Computed values

| compound | symmetry | method | Debye temperature (elastic) [K] |
|---|---|---|---|
| LaScHfPt2 | F222 | HSE06 | 189.6 |
| Bi2Ag2Ba | P21/m | PBEsol | 156.5 |
| Co3Fe3Cr2Mn3Si5 | R3m | MACE-MPA-0 (machine-learned potential) | 567.1 |
| Y2SiSe | R-3m | PBEsol | 334.2 |
| Al3ScGa2N4P2 | Cm | PET-OMAD-S (machine-learned potential) | 505.7 |
| MgCaC3 | Pmn21 | PET-MAD-S 1.6 (machine-learned potential) | 521.1 |
| AuAgRb2Cs2P2 | C2 | HSE06 | 122.1 |
| Hg2ZnSSe2 | Cmc21 | PBEsol | 182.4 |
| HfIr2In | I4/mmm | PBEsol | 324.0 |
| In3B2PAs4 | Imm2 | PET-OMat-S (machine-learned potential) | 274.3 |
| SnSi8C | Cm | r2SCAN | 572.9 |
| Mo2TiZrC4 | C2/m | PBEsol | 773.5 |
| AlCuSTe | Cc | GAM | 290.5 |
| ZnNiCoTi | I-4m2 | PBEsol | 456.0 |
| W2TaZrC4 | P21/m | PBEsol | 576.8 |
| In3MgCa2Sr2 | R3m | HSE06 | 227.6 |
| AlGa2P2Sb | Imm2 | PET-MAD-S 1.6 (machine-learned potential) | 357.8 |
| Ga3NaK2Te6 | C2/m | PET-MAD-S 1.6 (machine-learned potential) | 168.0 |
| Rb2ZrSb2 | Ibam | PET-OMat-S (machine-learned potential) | 116.0 |
| Mo5Nb | C2/m | PBEsol | 447.6 |
| Hf2N2Se | P63/mmc | PBEsol | 368.5 |
| AgCaAsO4 | I-4 | PBEsol | 154.2 |
| PtNiV3 | Cmcm | PET-OMat-S (machine-learned potential) | 310.0 |
| CaLaAl2Si2 | C2/m | PBEsol | 436.5 |
| CdMg2CaTe2Se2 | I4/mmm | LDA | 286.4 |
| InPt2Hf2Sb | I-42d | PBEsol | 272.5 |
| VTaB3 | Cmcm | PBEsol | 779.9 |
| CuPdSr3 | P21/m | PBEsol | 177.8 |
| InAl3Cd2O8 | R-3m | HSE06 | 525.6 |
| LaPdAuAg | R3m | PBEsol | 182.6 |
| Rb2Cs2TeSe | Imma | r2SCAN | 108.9 |
| AlCu2Ag | Pmmn | PBEsol | 321.2 |